First-principles data

Within r2SCAN+U, the (01-1) surface of Ca2Co3O8 [P-1] (ending in O over O and CaCo, from the bulk band edges) is found to have an electron affinity of 4.15 eV.
Within r2SCAN with HSE06 band edges, a Ti vacancy in bismuth pyrotitanate [C2/m] (at the defect's most favorable μ limit) (remark: further charges may be stable) is found to have a formation energy at the VBM for charge state -4 of 9.92 eV.
Within HSE06, a (001)-oriented ZnGaAlO4 surface [Imma] (outermost layer half a layer of Zn, subsurface Al2O4, from the bulk band edges) is found to have an E_vac − E_VBM of 7.53 eV.
a (10-10)-oriented HoCuSi surface [P6_3/mmc] (outermost layer half a layer of Ho, subsurface CuSi) was studied in r2SCAN, where its specific surface energy equals 1.99 J/m^2.
Within r2SCAN with HSE06 band edges, a Sn-for-Sb substitution in CdSbS2Cl [Pnma] (at the defect's most favorable μ limit) (remark: further charges may be stable) is found to have a defect formation energy with EF halfway between the VBM and CBM of 0.35 eV.
A Ta-for-Mo substitution in molybdite (molybdenum trioxide) was studied in r2SCAN+rVV10 with HSE06 band edges (remark: further charges may be stable), where its zero-phonon line energy E_ZPL for capture of an electron by the defect with charge 0 equals 1.87 eV, its Franck–Condon shift for electron capture at charge 0 equals 1.02 eV, its average phonon energy for electron capture in charge state 0 equals 68 meV, its lower bound on the Huang–Rhys factor S for electron capture in charge state 0 equals 14.9, its classical nonradiative multiphonon (NMP) barrier for electron capture in charge state 0 equals 0.18 eV and its PL peak position for radiative electron capture by the 0 charge state equals 0.85 eV.
Within r2SCAN with HSE06 band edges, interstitial C in B2CS [I-42d] (in the growth that favours it most) (remark: further charges may be stable) is found to have a defect formation energy with EF halfway between the VBM and CBM of 5.02 eV.
A Si-for-As substitution in AgZnAsO4 [I-4] was studied in r2SCAN with HSE06 band edges (remark: further charges may be stable), where its (0/−1) level relative to the valence band maximum equals 1.43 eV and its (0/−1) level's depth below the conduction band minimum equals 1.37 eV.